First-principles data

With r2SCAN+D3(BJ), we obtain for orthorhombic magnesium copper oxide MgCuO₂ (Cmme) (+3% [010] uniaxial strain, lateral dimensions fixed) a density of states within about 0.2 eV of the Fermi level of 0.259 states/eV per atom, an energy relative to the unstrained cell of 7.861 meV/atom and a uniaxial stress, positive in tension of 8.518 GPa.
Calculations on tetragonal NbRh₂Zn intermetallic (P4/mmm) (constrained to the MoRh₂Zn lattice) with LDA (VWN) yield a density of states within about 0.2 eV of the Fermi level of 0.705 states/eV per atom and a mean Fermi velocity of 5.581 10⁵ m/s.
With DFT (PBEsol), we obtain for AuP (Imma) a volume of 20.2 Å³ per atom.
Calculations on cubic strontium lanthanum iron oxide SrLaFe₂O₆ (Fm-3m) with DFT (PBEsol) yield a formation energy of -2.32 eV per atom.